First-principles data

Q: What does PET-OMat-S (machine-learned potential) give for Mg2Pd2Al (Immm)?
A: The lowest optical phonon at the zone centre (negative if imaginary) is 58.09 cm⁻¹.

Q: What does SevenNet-0+D3(BJ) (machine-learned potential) give for ScSb2Se2S2Br (C2/m) (-1% uniaxial strain along [010])?
A: The lowest optical phonon at the zone centre (negative if imaginary) is 39.43 cm⁻¹.

Q: What does PET-OMat-S (machine-learned potential) give for PtSTe (F-43m)?
A: The lowest optical phonon at the zone centre (negative if imaginary) is 70.96 cm⁻¹.

Task: estimate the rVV10 result for Au2WS4 (I-42m).
Answer: lowest optical phonon at the zone centre (negative if imaginary) 28.49 cm⁻¹

Task: estimate the HSEsol result for infinite-layer LaNiO2 (-2.4% biaxial strain in the (001) plane) (remark: doubtful).
Answer: lowest optical phonon at the zone centre (negative if imaginary) -138.9 cm⁻¹

Task: estimate the DFT (PBEsol) result for Hf2Nb5 (R-3m).
Answer: lowest optical phonon at the zone centre (negative if imaginary) 29.13 cm⁻¹

Q: What does r2SCAN meta-GGA give for RbClF2 (R-3m)?
A: The lowest optical phonon at the zone centre (negative if imaginary) is 62.62 cm⁻¹, the mean electronic relative permittivity is 2.008, the long-wavelength refractive index (mean over directions) is 1.417 and the birefringence (extraordinary less ordinary index) is 0.236.

Task: estimate the MACE-MPA-0 (machine-learned potential) result for Ni2AuSn2 (P3m1) (at 9 GPa).
Answer: lowest optical phonon at the zone centre (negative if imaginary) 86.62 cm⁻¹